Computed values

## orthorhombic Zr2TiSnO8 (zirconium titanium tin oxide) (C222)
PBEsol results
remark: doubtful
reciprocal of the direction-averaged inverse hole effective mass: 6.505 m0

## tetragonal CrCo4 intermetallic (I4/m), (001) face, 3.4 Å thick film
r²SCAN results
remark: doubtful: the cells may be in different spin or electronic states, so their differences needn't come from the stated change
work function: 4.31 eV

## In4Se3S, neutral vacant In site (Va_In) (site 3 of 8) in a sheet, 32-atom supercell
PBEsol+D3 results
calculated energy gap between occupied and unoccupied states: 0.000 eV

## HfZr3Co4Ni4Zn4 (P-43m)
PBEsol results
mean atomic volume: 13.4 Å³ per atom

## rhombohedral Ba6IrPt intermetallic (R-3), (11-20) face, 11.4 Å thick film
HISS results
remark: doubtful: it includes the strain energy of another functional's geometry
specific surface energy: 0.44 J/m²

## rhombohedral Pt3TeS4Se (R3)
rVV10 results
mean atomic volume: 20.8 Å³ per atom

## Mg3Pd4Sb (C2/m)
rMS-RPBEl results
density of states N(E) averaged over approximately E_F ± 0.4 eV: 0.321 states/eV per atom

## orthorhombic HfNb2TiO8 (hafnium niobium titanium oxide) (Cmm2), (010) face, 10.1 Å thick film
r²SCAN+D3(BJ) results
remark: doubtful: the cells may differ in a second way, such as a distortion that only some of them made, so their differences needn't come from the stated change
magnetic moment: 0.11 μ_B/atom

## trigonal Zn8S5Se2Te (P3m1), neutral Te-on-Zn antisite (Te_Zn) (site 5 of 8), 48-atom supercell
r²SCAN results
total spin moment per cell: 0.003 μ_B
maximum site-projected spin moment: 0.000 μ_B

## monoclinic VMoAs4 (vanadium molybdenum arsenide) (Cm)
r²SCAN results
shortest interatomic distance: 2.456 Å

## tetragonal MgCdS2 (magnesium cadmium sulfide) (P-4m2), Au on the Mg site (Au_Mg), substitution level 1/8
HSE06 results
length of lattice vector a: 4.132 Å
cell length c: 5.623 Å
mean dopant-site bond length (CN = 4): 2.480 Å
relative change in mean atomic volume: -0.142 %

## monoclinic IrBiO4 (iridium bismuth oxide) (P21/c)
PBEsol results
remark: without LO-TO splitting
highest Γ-point phonon frequency: 699 cm^-1

## monoclinic Mg3Zn4Cd2Se9 (magnesium zinc cadmium selenide) (Cm)
PBEsol results
mean atomic volume: 24.8 Å³ per atom

## cubic perovskite BaMoO3 (Pm-3m), Nb on the Ba site (Nb_Ba), substitution level 1/8
PBEsol results
remark: doubtful: the cell's symmetry or starting geometry may have kept it from a lower structure
density of states N(E) averaged over approximately E_F ± 0.4 eV: 0.476 states/eV per atom

## trigonal KTlAu2Te2 (potassium thallium gold telluride) (P-3m1)
PET-MAD-S 1.6 (machine-learned potential) results
second-order elastic constant C44: 12.73 GPa
ν_VRH: 0.302
longitudinal wave speed c_L in a polycrystal: 2.537 km/s
speed of sound (shear waves, polycrystal): 1.352 km/s
elastic-constant Debye temperature T_D: 143.4 K

## Zn2SiO4 (I-42m), (101) surface, 8.1 Å film
HSE12 results
calculated E_gap: 5.18 eV
measured: bulk Zn2SiO4 (willemite, R-3): band gap = 5.4 eV

## tetragonal IrCu8 intermetallic (I4/mmm), (100) face, 7.6 Å thick film
HSE06 results
density of states N(E) averaged over approximately E_F ± 0.2 eV: 0.204 states/eV per atom

## Re2SSe3 (P-1)
rVV10 results
remark: without LO-TO splitting
highest Γ-point phonon frequency: 413 cm^-1

## monoclinic Y2OBr2 (C2/m)
r²SCAN+D3(BJ) results
length of lattice vector a: 19.81 Å
cell parameter along the b axis: 3.887 Å
cell length c: 6.634 Å
crystal density: 4.625 g cm⁻³
average distance from each atom to its closest neighbor: 2.486 Å
∠(a, c) of the conventional cell: 96.35 deg

## orthorhombic vanadium oxydifluoride (VOF2) (Imm2)
rev-vdW-DF2 results
mean atomic volume: 12.1 Å³ per atom

## NbPd7 (I4/mmm), (100) surface, 7.8 Å film
vdW-DF3-opt1 results
remark: doubtful: it includes the strain energy of another functional's geometry
specific surface energy: 2.12 J/m²

## cubic Rb2LiAlH6 (rubidium lithium aluminum hydride) (Fm-3m), (110) face, 11.3 Å thick film
TM results
calculated min. direct gap: 2.399 eV

## MnCo3Ga2 (Cmmm), (010) surface, 11.9 Å film
r²SCAN results
remark: doubtful
work function: 4.74 eV

## tetragonal MgPt2Ga intermetallic (I4/mmm), Li on the Mg site (Li_Mg), substitution level 1/8
r²SCAN results
energy of substitution: -0.09 eV